Calculated properties

Formula; Space group; System; Theory; Remark; Result; experiment
Fe3Co2 intermetallic; No. 164; -; GGA-PBEsol; doubtful; magnetocrystalline anisotropy (positive for an easy axis) -0.043 meV/atom; -
aluminum hafnium titanium nitride (AlHfTi2N4); No. 10; on the lattice of ScHfTi2N4; r²SCAN; -; density of states within about 0.2 eV of the Fermi level 0.418 states/eV per atom; -
Rh2O3(II)-type In2O3; -; +2.4% shear strain between [001] and [010]; HSE06@PBE; -; calculated band gap 2.40 eV; unstrained In2O3 (bixbyite, Ia-3): band gap = 2.75 eV (indirect)
Pb2STe; R3m; -1% biaxial strain in the (0001) plane; r²SCAN; -; volume 30.2 Å³/atom; -
IrSn2 intermetallic; No. 225; -; HSE12s; -; "density of states within about 0.2 eV of the Fermi level 0.355 states/eV per atom; mean Fermi velocity 8.816 10⁵ m/s"; -
CuNi5Zn2 intermetallic; No. 139; -; DFT-LDA; doubtful; formation energy -0.13 eV/atom; -
strontium molybdenum oxide (Sr3MoO6); No. 12; at 10 GPa; mBEEF; -; median energy of the optical transitions 8.346 eV; -
Sc3SbIn2F14; No. 44; -; GGA-PBEsol; -; "onset of strong absorption (10 per μm) 4.188 eV; reflectance at 589 nm 9.423 %; refractive index at 589 nm 1.886; extinction coefficient at 589 nm 0.000; refractive index at 193 nm 1.595; extinction coefficient at 193 nm 0.625"; -
TiPd2 intermetallic; No. 139; -3% uniaxial strain along [100]; WC; -; "density of states within about 0.2 eV of the Fermi level 0.610 states/eV per atom; mean Fermi velocity 3.524 10⁵ m/s"; -
TaW3Si8; C2/m; +2.4% shear strain between [001] and [010]; PET-OMAD-S (machine-learned potential); -; "energy relative to the unstrained cell 3.796 meV/atom; shear stress 3.683 GPa"; -
potassium palladium fluoride (K2PdF6); No. 225; -; GGA-PBEsol; -; "shear modulus (Hill average) 9.93 GPa; Young's modulus (Hill average) 25.61 GPa; elastic constant C11 33.74 GPa; elastic constant C12 13.60 GPa; elastic constant C44 9.84 GPa"; -
V3Fe4 intermetallic; No. 139; -; mBEEF; doubtful; magnetic moment 0.88 μB/atom; -
chromium germanide (Cr3Ge); No. 225; +1% biaxial strain in the (111) plane; LDA (VWN); -; magnetic moment 0.22 μB/atom; -
TiGe2O6; No. 162; -; GGA-PBEsol; -; formation energy -2.18 eV/atom; -
Mn2Co3In intermetallic; No. 65; -; GGA-PBEsol; -; magnetic moment 1.36 μB/atom; -
Cd5Be3S7Te; No. 8; -; GW (G0W0 from r²SCAN); -; "onset of strong absorption (10 per μm) 4.039 eV; reflectance at 589 nm 17.32 %; refractive index at 589 nm 2.426; extinction coefficient at 589 nm 0.000; refractive index at 193 nm 2.591; extinction coefficient at 193 nm 1.458"; -
scandium indium telluride (Sc2InTe); No. 166; -; PBEsol+SOC; -; calculated band gap 0.00 eV; -
sodium neodymium oxide (NaNdO2); No. 166; at 3 GPa; GGA-PBEsol; -; "lattice constant a 3.476 Å; lattice constant c 16.20 Å; density 5.854 g/cm³; mean distance to the nearest neighbour 2.378 Å; shortest distance from O to its first shell of neighbours 2.334 Å; longest distance from O to its first shell of neighbours 2.511 Å"; -
Hf3Co4Ge4; Immm; -; PET-OMat-S (machine-learned potential); -; lowest optical phonon at the zone centre (negative if imaginary) 83.21 cm⁻¹; -
LaSH; No. 187; -; DD-r²SCANH; -; calculated band gap 3.18 eV; -
Cd2ZnS2Se; No. 156; at 3 GPa; GW (G0W0 from LDA); -; calculated band gap 1.19 eV; -
KTl2TaSe4; I-42m; -; r²SCAN; -; formation energy -0.92 eV/atom; -
MoRh6Sn intermetallic; No. 123; +1% biaxial strain in the (001) plane; r²SCAN; -; volume 14.8 Å³/atom; -
strontium nickel germanide (SrNiGe3); No. 107; -; r²SCAN; -; volume 19.0 Å³/atom; -